DFT results

formula	system	method	length of the shortest bond between central Ir and ligand C [Å]	longest Ir–C distance from the central atom to a ligand [Å]	centre-to-ligand Ir–O distance [Å]	C–Ir–Cp bond angle [°]	θ_C-Ir-O [°]	angle at Ir between the Cp ring center and O [°]
gaseous IrCp(CO)(thf)⁺	doublet, cation of: carbonyl(cyclopentadienyl)(tetrahydrofuran)iridium	ωB97X-D3(BJ)	1.895	2.251	2.081	130	94	136